Sc6CuAuAl4 (I4/mmm) by DFT-r2SCAN (remark: doubtful: the cell and its end members may not have kept one structure) => energy of mixing from Sc3CuAl2 and Sc3AuAl2 in the P4/mmm structure 2.406 meV/atom